DFT results

Calculations on ordered Hg<sub>0.5</sub>Cd<sub>0.5</sub>Se<sub>0.5</sub>Te<sub>0.5</sub> (P3m1) (+2.4% [1-100] uniaxial strain) with Stillinger-Weber (force field) yield an E<sub>strain</sub> of 2.995 meV atom⁻¹ and an axial stress under uniaxial loading (tensile positive) of 1.305 GPa.
Calculations on Hg2Zn3S2Te3 (R3m) (-1.5% uniaxial strain along [1-100]) with r2SCAN yield an E<sub>strain</sub> of 0.978 meV atom⁻¹ and an axial stress under uniaxial loading (tensile positive) of -0.775 GPa.